DFT results

Formula & Symmetry & System & Theory & RPBE-calculated hydrogen adsorption energy ΔE_H* [eV] \\
\hline
InRuO$_{4}$ (indium ruthenium oxide) & P2/c & (11-1) face & RPBE & -0.97 \\